{"formula": "tetragonal Al2GaAs3", "sg": "#119", "case": "biaxial ε_∥ = -1.2%, (110) plane", "xc": "HSE12", "calculated minimum direct band gap [eV]": 2.353}
{"formula": "tetragonal SnCdPb2Te4", "sg": "#99", "case": "biaxial ε_∥ = -2.4%, (110) plane", "xc": "optPBE-vdW", "calculated band-gap energy [eV]": 0.0}